r²SCAN with semicore states run on amorphous mixed oxide of indium, gallium and zinc in the atomic proportions 1:1:4, Zn atom (bonded to 4 O at 1.90 to 2.10 Å) (the lower in coupling of 2 such), pristine structure from quench run 2 (remark: such values missed their lab check; a learned potential made the glass; the sign means little, as η is near 1) finished: QCC C_Q for Zn-67 = -23.4 MHz
transition-state theory with Eckart tunneling on CCSD(T)//ωB97X-D3(BJ) run on bimolecular oxidative-addition reaction between RhCl(CO)₂(g) and SiH₂Cl₂(g) producing Rh(SiH₂Cl)Cl₂(CO)₂(g) (remark: the same calculation in ωB97M-V missed its lab check on rates; overstated, as the saddle lies below the reactants; may be far slower at low pressure; its basis overbinds saddles with such heavy atoms, so the barrier is probably too low) finished: log10(k_∞/cm³ molecule⁻¹ s⁻¹) at 100 °C = -12.3, log10(k_∞/cm³ molecule⁻¹ s⁻¹) at 200 °C = -13.0, log10(k_∞/cm³ molecule⁻¹ s⁻¹) at 300 °C = -13.4, log10(k_∞/cm³ molecule⁻¹ s⁻¹) at 400 °C = -13.7
ωB97M-V//ωB97X-D3(BJ) run on gas-phase abstraction Ru(dmpd)2 + CH3 → Ru(CH3C(CH2)CHC(CH2)CH2)(dmpd) + CH4, dmpd: 2,4-dimethylpentadienyl (remark: this method missed its lab check on transition metals' reaction enthalpies) finished: Δ_rH(298 K) = -35.1 kJ/mol, free enthalpy of reaction Δ_rG at 100 °C and 1 bar = -37.9 kJ/mol, free enthalpy of reaction Δ_rG at 200 °C and 1 bar = -38.0 kJ/mol, free enthalpy of reaction Δ_rG at 300 °C and 1 bar = -37.8 kJ/mol, free enthalpy of reaction Δ_rG at 400 °C and 1 bar = -37.5 kJ/mol
r²SCAN on r²SCAN+rVV10 geometries run on substrate-free HfO₂ film with a thickness of 8 cation layers, cut parallel to the (011) plane of the polar Pca21 crystal, polar axis ∥ c, double-sided H₂O adsorption at 5 per 37 Å² per face (remark: the same calculation in r2SCAN+rVV10 missed its lab check; includes the effect of the field from its faces' net charge; rough, as the bare film leaves this phase) finished: reaction energy per H₂O taken up by the bare film (negative if exothermic) = -0.971 eV